Calculated properties

r2SCAN run on Ti6Rh7Ga16 (space group Fm-3m) finished: interband imaginary permittivity ε″ at 3 eV = 11, interband imaginary permittivity ε″ at 5 eV = 10
r2SCAN run on Sc4Pd3Sn (space group R-3m) finished: interband imaginary permittivity ε″ at 0.5 eV = 46, interband imaginary permittivity ε″ at 0.75 eV = 44, interband imaginary permittivity ε″ at 1 eV = 27, interband imaginary permittivity ε″ at 1.25 eV = 18, interband imaginary permittivity ε″ at 1.5 eV = 14, interband imaginary permittivity ε″ at 2 eV = 9.3
r2SCAN run on Mg2Hf2Pt3 (space group R-3m) finished: Bader volume averaged over Mg sites = 6.7 Å^3, Bader volume averaged over Hf sites = 13.8 Å^3, Bader volume averaged over Pt sites = 30.5 Å^3
HSE06 run on Li3MnAl2O6 (space group P-1) finished: computed E_gap = 3.62 eV
r2SCAN run on Y2Ni3CuGe4 (space group P-4m2) finished: unscreened free-electron (Drude) plasma energy = 5.16 eV, minimum Drude plasma frequency over polarization directions = 4.46 eV, position of the lowest plasmon resonance = 16.46 eV, plasmonic quality factor −ε1/ε2 at 633 nm = 0.31, fraction of incident sunlight absorbed by an opaque specimen = 42 %, T_vis of a 10 nm film = 40 %
r2SCAN run on W2NiIr (space group Pmm2) finished: maximum ρλ over the transport axes = 13.2 ×10⁻¹⁶ Ω m²
r2SCAN run on CrRh2 (space group P63/mmc) finished: plasma frequency = 5.94 eV, √⟨v_F²⟩ = 5.04 ×10⁵ m/s, ρλ = 7.56 ×10⁻¹⁶ Ω m², plasma frequency along the direction where it is lowest = 2.27 eV, maximum plasma frequency = 7.09 eV, resistivity–mean free path product along the best axis = 5.49 ×10⁻¹⁶ Ω m²
r2SCAN run on Fe3Co2Al3 (space group R3m) finished: elastic constant C11 = 344 GPa, elastic constant C12 = 87.8 GPa, elastic constant C13 = 67.9 GPa, elastic constant C33 = 342 GPa, elastic constant C44 = 58.8 GPa, elastic constant C14 = -45.6 GPa
r2SCAN shifted to the HSE06 gap run on SrLa2RhO6 (space group P21/c) finished: refractive index (589 nm, 19° from c) = 2.35, n(589 nm) at 53° from the a axis = 2.11, refractive index along the b axis at 589 nm = 2.66
r2SCAN run on Sr5CaO6 (space group C2/m) finished: EFG Vzz (Ca) = -0.155 ×10²¹ V/m², electric field gradient asymmetry η at the calcium nucleus = 0.80, Ca quadrupolar coupling constant CQ (absolute value) = 0.153 MHz, highest Ca NQR frequency = 0.031 MHz
r2SCAN run on Y2ZnSe (space group Cmcm) finished: elastic shear modulus = 42.9 GPa, Young modulus = 108 GPa, Poisson's coefficient ν = 0.26, density = 5.61 g cm⁻³, bulk modulus under hydrostatic loading = 73.8 GPa, universal elastic anisotropy index = 1.1
r2SCAN run on 9M-barium iridate finished: antiferromagnetic transition temperature = 57 K, T_MFA = 91 K, θCW = 61 K, magnon bandwidth W = 55 meV